Calculated properties

TiBi2 [Fddd] by r²SCAN -> r2SCAN product λ⟨ω²⟩ of EPC constant and mean square phonon frequency 89 meV², ω_log (r2SCAN) 11.5 meV
HfZrCu [P4/nmm] by r²SCAN -> r2SCAN product λ⟨ω²⟩ of EPC constant and mean square phonon frequency 75 meV², ω_log (r2SCAN) 11.8 meV
Ca2C [P4/mmm] by r²SCAN -> r2SCAN product λ⟨ω²⟩ of EPC constant and mean square phonon frequency 305 meV², ω_log (r2SCAN) 19.4 meV, thermodynamic critical magnetic field at 0 K 0 mT